Simulation summary

| crystal | case | method | remark | ΔrH(298 K) [eV] |
|---|---|---|---|---|
| reaction Mo((CH3)3CN)2Cl2(g) + 2 SiH(CH3)3(g) → Mo(s) + 2 SiCl(CH3)3(g) + 2 CH3C(CH2)CH3(g) + 2 H2(g) + N2(g) | - | ωB97M(2) with measured sublimation enthalpies | the same calculation in ωB97M-V missed its lab check | -0.30 |
| reaction Rh(MeCp)(chd)(g) → Rh(s) + cyclo[C(CH2)CHCHCHCH](g) + C6H6(g) + 3/2 H2(g) | chd: 1,3-cyclohexadiene | ωB97M-V with measured sublimation enthalpies | this method missed its lab check | 0.63 |
| the reaction Ru(Me-amd)2(CO)2(g) → Ru(s) + 2 C2H4(g) + 4 HCN(g) + 2 CO(g) + 3 H2(g) | Me-amd: N,N'-dimethylacetamidinate | ωB97M-V with measured sublimation enthalpies | this method missed its lab check | 7.05 |
| the reaction Ir(EtCp)(cod)(g) + 27/8 HCHO(g) → Ir(s) + 21/8 cyclo[C(CHCH3)CHCHCHCH](g) + 27/8 H2O(g) | cod: 1,5-cyclooctadiene | CCSD(T) with measured sublimation enthalpies | - | -1.02 |